Computed values

Crystal & Space group & Case & Functional & Remark & Result \\
\hline
HfCo2Ga & P4/mmm & Au substituting for Co, 1 in 16 & PBEsol & doubtful: the average over energy may be far from the value at the Fermi level itself, and can even change the other way & N(E) within ~0.4 eV of E$_{F}$ 0.763 states/eV per atom \\
SrTcO$_{3}$(001) slab & C2/m, #12 & t$_{film}$ = 8.2 Å & LDA & - & conduction band minimum below the vacuum level 4.21 eV \\
rock-salt SnSe & Fm-3m & Nb substituting for Sn, 25% Nb & PBEsol+DMFT & - & largest long-lived d-shell local moment in the paramagnetic state 2.784 μ_B; highest instantaneous on-site magnetic moment of the d electrons 2.944 μ_B \\
L12 TaRh$_{3}$ & - & vanadium-on-Rh substitution, 1/24 substitution & HSE06 & - & N(E) within ~0.4 eV of E$_{F}$ 0.365 states/eV per atom; spin polarisation near the Fermi level 3.53 %; net spin magnetisation per cell 0.901 μ_B; largest local magnetic moment (spin contribution) 1.494 μ_B \\